First-principles data

PBEsol run on rhombohedral TaNbC2 (R-3m, No. 166), neutral H interstitial (H_i), 28-atom host supercell finished: max. displacement of host atoms = 0.155 angstrom
PBE run on trigonal Mg3SnSi2N6 (P31m, No. 157) finished: ρ_calc = 3.830 g/cc, average nearest-neighbor distance ⟨dNN⟩ = 1.854 angstrom, cell parameter a = 5.562 angstrom, lattice constant c = 5.370 angstrom, mean bond length at the Sn site for 4-fold coordination = 2.186 angstrom, mean bond length at the Si site for 4-fold coordination = 1.818 angstrom
PBEsol run on hexagonal SiGe (P-6m2, No. 187), Sb replacing Ge (Sb_Ge), +0.8% (0001) epitaxial strain, dopant fraction 1/18 finished: energy of substitution = 0.83 eV
PBEsol run on monoclinic PdIr3Co6 (Pm, No. 6) finished: DOS within ~0.4 eV of EF = 1.282 states/eV per atom, spin polarisation in the vicinity of the Fermi level = -28.33 %, maximum local spin moment = 1.798 μB, mixing energy relative to Ir2Co3 and Pd2Co3 in the R-3m structure = 17.81 meV per atom
vdW-DF-cx run on orthorhombic Mo2SeTe3 (Pmn21, No. 31), atomically thin sheet, 2-layer stack (remark: doubtful) finished: CBM depth below vacuum = 3.85 eV
LDA run on rhombohedral GaBPAs (R3m, No. 160), neutral Ga on the As site (Ga_As), vs. pure elements, 28 atoms/cell (remark: doubtful: it includes the strain energy of another functional's geometry) finished: E_form = 1.02 eV
PBE+D3(BJ) run on AlN, atomically thin sheet finished: ionization potential (IP) = 5.32 eV
RPBE run on GeSb2Se2Te2, neutral Se-site vacancy (V_Se) (6-fold site) in a sheet, 28-atom host supercell (remark: doubtful) finished: CBM depth below vacuum = 5.33 eV
PBEsol run on K2PdCl4 (P4/mmm), Sb substituting for Pd, 1 in 4 finished: cell parameter a = 7.105 angstrom, lattice constant c = 4.027 angstrom, mean dopant-site bond length (CN = 4) = 2.632 angstrom, relative change in mean atomic volume = 1.776 %
LDA run on tetragonal ZnSn3O4 (I4mm, No. 107), atomically thin sheet, 3-layer stack (remark: doubtful) finished: electron band mass = 0.52 m0
PET-MAD-S 1.6 (machine-learned potential) run on monoclinic GeSiO4 (Pc, No. 7), (010) surface, 7.1-Å-thick slab finished: surface energy per unit area = 1.64 J/m²
PET-OMat-S (machine-learned potential) run on hexagonal TiCrP (P-62m, No. 189) finished: formation energy = -0.97 eV per atom
HSE06 run on orthorhombic LiCu2F5 (Cmcm, No. 63) finished: maximum local spin moment = 0.834 μB
SCAN run on Al6P2NAs3 (P31m) (remark: doubtful) finished: electron band mass = 0.20 m0
PBEsol run on orthorhombic In5AlSb6 (Pmm2, No. 25), neutral In-site vacancy (V_In) (site 3 of 3), 24-atom host supercell finished: avg. 1NN radial relaxation around the defect (+ outward, − inward) = -0.461 angstrom, max. displacement of host atoms = 0.538 angstrom
LDA run on rhombohedral SnZnSe2 (R3m, No. 160), atomically thin sheet, 1L (remark: doubtful) finished: CBM depth below vacuum = 4.20 eV
PBE+D3(BJ) run on monoclinic SnBeS2 (Cm, No. 8), atomically thin sheet, 2-layer stack (remark: doubtful) finished: ionization potential (IP) = 5.95 eV
WC run on orthorhombic BaCaAl8 (Cmmm, No. 65) finished: DOS within ~0.4 eV of EF = 0.303 states/eV per atom
PBEsol run on Pt2AgZn (P4/mmm), (110) surface, 6.1 Å film finished: electron work function = 5.09 eV
MACE-MPA-0+D3(BJ) (machine-learned potential) run on monoclinic SnGeS2Se2 (Pm, No. 6) finished: formation energy = -0.35 eV per atom
PBEsol run on Al5PAs4 (I-4m2), (100) surface, 8.0 Å film finished: average nearest-neighbor distance ⟨dNN⟩ = 2.410 angstrom, vertical distance between the film's topmost and bottommost nuclei = 6.566 angstrom, minimum nearest-neighbour distance = 2.338 angstrom
r2SCAN+D3(BJ) run on monoclinic HfTaS2Te2 (P2/m, No. 10), atomically thin sheet, 3-layer stack finished: cleavage energy = 0.43 J/m²
revPBE run on Sb2SeTe2, atomically thin sheet (remark: doubtful) finished: ionization potential (IP) = 5.32 eV
HSE06@PBE run on orthorhombic In2O3 (Pbcn, No. 60), (010) surface, 8.4-Å-thick slab finished: CBM depth below vacuum = 6.12 eV; vs experimental value: In2O3 (Ia-3): electron affinity 4.5 eV
r2SCAN run on orthorhombic In3Ga2As5 (Imm2, No. 44), (100) surface, 6.3-Å-thick slab finished: surface energy per unit area = 0.65 J/m²
AM05 run on monoclinic W2MoS6 (Cm, No. 8), atomically thin sheet, 2-layer stack finished: calculated lowest direct band-gap energy E_dir = 1.626 eV
PBE run on trigonal Ga3PAs2 (P3m1, No. 156), neutral O interstitial (O_i), -0.75% biaxial strain in the (0001) plane (cubic {111}), 24-atom supercell, referenced to the pure elements finished: E_form = -1.34 eV
SCAN run on monoclinic HfZrO4 (Pc, No. 7), (010) surface, 10.1-Å-thick slab finished: CBM depth below vacuum = 3.54 eV
PET-OMAD-S (machine-learned potential) run on cubic TaRu3 (Pm-3m, No. 221), (111) surface, 6.7-Å-thick slab finished: surface energy per unit area = 2.59 J/m²
AM05 run on hexagonal LiAuSn (P63/mmc, No. 194), Cd replacing Au (Cd_Au), Cd doping level: 25% finished: DOS within ~0.4 eV of EF = 0.293 states/eV per atom
PET-OMat-S (machine-learned potential) run on monoclinic In2Ga2AsP3 (Pm, No. 6) finished: mixing energy relative to InGaP2 and InGaAs2 in the Pmc21 structure = 0.959 meV per atom
vdW-DF-C09 run on α-CuV2O6 (P-1), (100) surface, 10.0 Å film (remark: doubtful: it includes the strain energy of another functional's geometry) finished: surface energy per unit area = 0.84 J/m²